- orthorhombic BaI2: r²SCAN+D3(BJ) total energy with respect to the P-62m structure -2.03 meV/atom
- NaS [#221]: TPSS (remark: doubtful: it includes the strain energy of another functional's geometry) total energy with respect to the P-62m structure 363.5 meV/atom